compound, case, functional, remark, ⁹¹Zr hyperfine interaction tensor eigenvalue closest to zero [MHz], ⁹¹Zr principal hyperfine coupling constant of intermediate magnitude [MHz], zirconium-91 principal hyperfine coupling (largest in magnitude) [MHz]
m-zirconium oxide, "Te substituting for O (TeO), charge +1, spin 1/2, on the O site with 3 Zr at a mean 2.09 Å, about C1 symmetry, nucleus: Zr with 6 O at 2.04 to 2.31 Å and 1 Te at 2.71 Å, 2.71 Å from the atom with the most spin", HSE06, this charge is never the stable one; the isotropic part is numerically unsure by about 3 MHz; the isotropic part lacks core polarization, -46.0, -49.7, -89.2